r2SCAN+rVV10 and r2SCAN gives ZnInGaSe3S (P1) (remark: signs depend on the cell's orientation) a piezoelectric strain coefficient d21 of -0.5 pC/N, a piezoelectric strain coefficient d22 of 0.7 pC/N, a piezoelectric strain coefficient d23 of 0.1 pC/N, a piezoelectric strain coefficient d24 of -2.5 pC/N, a piezoelectric strain coefficient d25 of 4.9 pC/N and a piezoelectric strain coefficient d26 of -0.1 pC/N.
r2SCAN meta-GGA predicts that ordered ZnGe0.5Si0.5P2 (I-4, #82) (remark: signs depend on the cell's orientation) has a piezoelectric strain coefficient d14 of -0.4 pC/N, a piezoelectric strain coefficient d15 of 0.2 pC/N, a piezoelectric strain coefficient d31 of -0.1 pC/N and a piezoelectric strain coefficient d36 of -1.2 pC/N.